Calculated properties

monoclinic hafnium(IV) oxide in P2_1/c, O_i-Ti_Hf complex, q = +2, point group C1 | RPBE at r2SCAN's lattice | average O–O bond length over 2 bonds to the defect O 1.487 Å